Simulation summary

monoclinic BaS4O13 [C2/c, No. 15] by r2SCAN -> energy above the ground-state hull 0.0 meV atom⁻¹, cohesive energy 4.43 eV per atom, theoretical density 2.99 g/cm³
monoclinic Cu2MgSiTe3S [Cm, No. 8], at 600 kelvin by r2SCAN+rVV10 -> frequency ω at which the normalized cumulative κL of 100 nm grains reaches 50% 38 cm-1, frequency ω at which the normalized cumulative κL of 100 nm grains reaches 90% 84 cm-1
TlErSe2 [R-3m] by r2SCAN with spin–orbit coupling -> intrinsic σ/τ along the a axis at 900 K 0.0023 ×10¹⁸ per Ω m s, intrinsic c-axis conductivity normalised by the relaxation time τ at 900 K 0.0050 ×10¹⁸ per Ω m s
tetragonal magnesium fluoride MgF2 [I4_1/amd, No. 141] by r2SCAN -> per-axis rms displacement of Mg atoms from equilibrium at 298 K 0.082 Å, per-axis rms displacement of F atoms from equilibrium at 298 K 0.101 Å
cubic magnesium cadmium oxide MgCd3O4 [P-43m, No. 215] by r2SCAN -> constant-volume specific heat (Cv, 298 K) 0.385 J/g·K
tetragonal Ba4As2S [I-42d, No. 122], mobile electrons by r2SCAN with spin–orbit coupling -> Seebeck coefficient at 300 K and a carrier concentration of 1e+18 cm⁻³ -500 μV K⁻¹, Seebeck coefficient at 300 K and a carrier concentration of 1e+19 cm⁻³ -305 μV K⁻¹, Seebeck coefficient at 300 K and a carrier concentration of 1e+20 cm⁻³ -130 μV K⁻¹, Seebeck coefficient at 300 K and a carrier concentration of 1e+21 cm⁻³ -32 μV K⁻¹
monoclinic CaGe4O9 [C2, No. 5] by r2SCAN -> elastic modulus c11 188 GPa, elastic modulus c12 80.4 GPa, elastic modulus c13 99.7 GPa, elastic modulus c22 185 GPa, elastic modulus c23 94.1 GPa, elastic modulus c33 255 GPa
monoclinic Ag2HgGeTe2S2 [C2, No. 5] by r2SCAN with spin–orbit coupling (remark: The undoped crystal's own electrons and holes change the coefficient by 10 μV/K or more up to 10¹⁹ per cm³ at 600 K and up to 10²⁰ at 900 K, and the second set's often at heavier doping and lower temperature too. Those values, of which some even have their sign reversed, hang on the gap, and on giving electrons and holes the same relaxation time. r2SCAN usually makes a gap too narrow. HSE06 gives these bands a gap of 0.75 eV) -> Seebeck coefficient S of the undoped material in its most conductive direction at 300 K -336 μV K⁻¹, Seebeck coefficient S of the undoped material in its most conductive direction at 600 K -193 μV K⁻¹, Seebeck coefficient S of the undoped material in its most conductive direction at 900 K -143 μV K⁻¹, Seebeck coefficient S of the undoped material at 300 K along the axis of second-highest conductivity -318 μV K⁻¹, Seebeck coefficient S of the undoped material at 600 K along the axis of second-highest conductivity -203 μV K⁻¹, Seebeck coefficient S of the undoped material at 900 K along the axis of second-highest conductivity -150 μV K⁻¹
trigonal SrNbAsO6 [P312, No. 149] by r2SCAN -> Kurtz–Perry effective second-harmonic generation coefficient dKP 2.48 pm/V, max. d_SHG (all polarizations parallel) 3.59 pm/V, Miller δ 0.114 pm/V
tetragonal niobium boride Nb3B2 [P4/mbm, No. 127], at 300 kelvin by r2SCAN (remark: metallic, and in good metals electrons carry most of the heat; the lattice part leaves out scattering by electrons, so may be too high) -> Wiedemann–Franz electronic thermal conductivity at 300 K 83 W m-1 K-1, lattice thermal conductivity 150 W m-1 K-1, isotopically pure lattice thermal conductivity 150 W m-1 K-1, phonon thermal conductivity κph in grains of size 100 nm 43 W m-1 K-1, phonon thermal diffusivity 58 mm²/s, volumetric heat capacity at constant volume 2.56 MJ/(m³ K), heat-capacity-weighted anharmonic phonon linewidth as a percentage of frequency 0.15; vs measured: thermal conductivity = 12 W/(m K) (300 K)
SrCa3Si2 [Pmc21], holes by HSE06 with spin–orbit coupling -> Seebeck coefficient at 600 K and a carrier concentration of 1e+18 cm⁻³ 581 μV K⁻¹, Seebeck coefficient at 600 K and a carrier concentration of 1e+19 cm⁻³ 385 μV K⁻¹, Seebeck coefficient at 600 K and a carrier concentration of 1e+20 cm⁻³ 199 μV K⁻¹, Seebeck coefficient at 600 K and a carrier concentration of 1e+21 cm⁻³ 73 μV K⁻¹
monoclinic Sc3AsTe3 [P2_1/m, No. 11] by r2SCAN+rVV10 -> avg. on-site spring constant k of Sc 101 N/m, avg. on-site spring constant k of As 120 N/m, avg. on-site spring constant k of Te 94 N/m